| Compound | Space group | Case | Functional | Result |
|---|---|---|---|---|
| scandium manganese iron silicide (ScMnFeSi2) | I-4m2 | - | r2SCAN | colour CIELAB (L*) 75; colour CIELAB (a*) 1; colour CIELAB (b*) 3; colour CIELAB (C*) 4 |
| zirconium iron copper germanide (Zr3Fe3CuGe2) | P-62m | - | r2SCAN | states at the Fermi level 0.36 per eV per atom |
| C4H6NiO6 | P21/c | - | HSE06 | sizes of the largest moments within atomic spheres (Ni) 1.72 μB |
| Rb2OsBr4Cl2 | C2/m | - | r²SCAN+rVV10 shifted to the HSE06 gap | refractive index at 589 nm (along b) 2.12; refractive index at 589 nm (at 26° from a) 2.12; refractive index at 589 nm (at 15° from c) 2.33 |
| Ni-Pt-Zn compound NiPtZn3 | C2/c | - | r2SCAN | reflectance (450 nm) 55 %; reflectance (550 nm) 59 %; reflectance (633 nm) 59 %; reflectance (650 nm) 60 % |
| W-Pd-Zn compound WPd9Zn2 | P4/mmm | - | r2SCAN | unscreened plasma energy of free electrons 3.31 eV; least unscreened plasma energy over polarisations 2.36 eV; plasmonic quality −ε1/ε2 at 633 nm 0.38; sunlight absorbed by an opaque piece 35 %; daylight through a 10 nm film 16 %; width of hyperbolic range 0.00 eV |
| Ba6IrP2I3 | C2/m | - | r²SCAN+rVV10 | electrons per atom (filled shells, Ba 5p) 6.0; band centre from the valence band top (filled shells, Ba 5p) -12.64 eV; electrons per atom (filled shells, Ir 5d) 9.0; band centre from the valence band top (filled shells, Ir 5d) -0.59 eV; electrons per atom (filled shells, P 3p) 5.0; band centre from the valence band top (filled shells, P 3p) -0.29 eV |
| ScZnSn2 | P4/mmm | - | r2SCAN | quadrupole coupling size (Zn) 6.24 MHz; highest NQR line (Zn) 1.87 MHz; field gradient Vzz (Sn) 17.0 ×10²¹ V/m²; field gradient's asymmetry (Sn) 0.41 |
| Ti3Ni2Pd2Sb4 | Pm | - | r2SCAN | plasma frequency 0.94 eV; rms Fermi velocity 1.70 ×10⁵ m/s; resistivity times mean free path 104 ×10⁻¹⁶ Ω m²; lowest plasma frequency 0.58 eV; highest plasma frequency 1.24 eV; resistivity times mean free path along best axis 65.6 ×10⁻¹⁶ Ω m² |
| BaSrYNbO6 | F-43m | - | r2SCAN | mean Bader basin volume (Ba) 22.8 Å³; mean Bader basin volume (Sr) 18.2 Å³; mean Bader basin volume (Y) 11.6 Å³; mean Bader basin volume (Nb) 8.7 Å³; mean Bader basin volume (O) 14.5 Å³ |
| C4H6ClN3O5 | Pca21 | - | r²SCAN+rVV10 | electron density of states mass 7.8 m_e; effective density of conduction states at 300 K 5.4e+20 per cm³; distance to the next conduction band 0.00 eV; hole mass 16 m_e; hole density of states mass 16 m_e; effective density of valence states at 300 K 1.6e+21 per cm³ |
| Ca2ScMgO | P4/mmm | - | r2SCAN | resistivity times mean free path along worst axis 34.0 ×10⁻¹⁶ Ω m² |
| sodium osmium oxide (Na5OsO6) | C2/m | 189Os Mössbauer spectrum | r2SCAN | isomer shift against a source of ¹⁸⁹Ir (Os) -1.83 mm/s |
| uranium rhenium carbide (U2Re2C3) | C2/m | - | r2SCAN | elastic constant (C46) -6.4 GPa |
| Tl2CaP4O12 | I-4 | - | r²SCAN shifted to the HSE06 gap + spin-orbit coupling | onset of direct absorption at 1 per μm 5.44 eV; calculated onset above band gap 0.30 eV; onset of direct absorption at 10 per μm 5.45 eV; direct absorption at 589 nm 0.00 per μm; efficiency of an ideal solar cell 0.5 μm thick by direct absorption 0.0 % |
| C10H10Cl2N6O | P-1 | - | r²SCAN+rVV10 shifted to the HSE06 gap | onset of direct absorption at 1 per μm 4.50 eV; calculated onset above band gap 0.04 eV; onset of direct absorption at 10 per μm 4.57 eV; direct absorption at 589 nm 0.00 per μm; efficiency of an ideal solar cell 0.5 μm thick by direct absorption 0.0 % |